Computed values

According to GGA-PBEsol, a (111) slab of cuprite-type Ag₂O (film 8.1 angstroms in thickness) has a surface energy of 0.60 J/m2.
At the optB88-vdW level, the (110) surface of WMo2 (I4/mmm) (11.1 Å film) (remark: doubtful: it includes the strain energy of another functional's geometry) shows a surface energy of 3.18 J/m2.
At the GGA-PBE level, a (001) slab of VO₂(B) (C2/m) (film 12.3 angstroms in thickness) shows a surface energy of 0.36 J/m2.
According to r²SCAN, the (001) surface of C11b NbSi2 (I4/mmm) (12.2 Å film) (remark: doubtful: it includes the strain energy of another functional's geometry) has a surface energy of 1.84 J/m2.
At the RPBE level, a (100) slab of InSc₂YN₄ (I4/mmm) (film 9.3 angstroms in thickness) (remark: doubtful: it includes the strain energy of another functional's geometry) shows a surface energy of 0.73 J/m2.
According to SevenNet-0 (machine-learned potential), the (001) surface of LaNbO4 (I41/a) (5.7 Å film) has a surface energy of 0.61 J/m2.
According to PET-OMat-S (machine-learned potential), a (0001) slab of dhcp Co (film 13.9 angstroms in thickness) has a surface energy of 2.13 J/m2. In experiments on Co (Fm-3m), the mean surface energy is 1.95 J/m² (solid-vapour, near melting point).
According to GGA-PBEsol, a (100) slab of TiZrSrBaO₆ (I4̄) (film 11.4 angstroms in thickness) has a surface energy of 1.10 J/m2.